DFT results

According to r²SCAN, La2MnNi3Sb4 (space group P-4m2) has a computed Eg of 0.0 eV.